At the SOGGA level, ordered Cd$_{0.25}$Hg$_{0.25}$Zn$_{0.5}$Se (R3m, #160) shows a C44 of 16.69 GPa, a VRH Poisson's ratio of 0.353, a longitudinal wave speed c$_L$ in a polycrystal of 3.647 km s⁻¹, a shear sound speed (polycrystalline) of 1.739 km s⁻¹ and a Debye temperature from elastic constants of 198.8 K.

According to MACE-MPA-0 (machine-learned potential), Ba4Zn3HgAs4 (P1) (remark: without LO-TO splitting) has a highest optical phonon frequency at Γ of 160 cm^-1.

According to Stillinger-Weber (force field), Cd$_4$Hg$_2$SSe$_5$ (P3m1, #156) has a bulk modulus K of 54 GPa.

At the LDA level, TiCu4 (I4/m) shows a mean density of states in a window of roughly ±0.2 eV centred on E$_F$ of 0.522 states/eV per atom.

At the PBEsol level, WRuCo$_2$ (I$\bar{4}$m2, #119) shows a magnetic moment per atom of 0.4 μB/atom.

At the PBEsol level, Zr3ScAg4 (I4mm) shows a mean density of states in a window of roughly ±0.2 eV centred on E$_F$ of 0.624 states/eV per atom, a G$_H$ of 50.57 GPa, a modulus of elasticity (Hill average) of 131.8 GPa, a C11 of 191.1 GPa, a C12 of 50.59 GPa and a C13 of 92.96 GPa.

At the PET-OMAD-S (machine-learned potential) level, B$_2$AsP (P$\bar{4}$m2, #115) shows a G$_H$ of 118.4 GPa, a modulus of elasticity (Hill average) of 279.1 GPa, a C11 of 319.2 GPa, a C12 of 33.52 GPa, a C13 of 82.48 GPa and a C33 of 267.7 GPa.

According to r2SCAN, CsRbHCl (R3m, #160) has a static dielectric constant ε$_0$ of 6.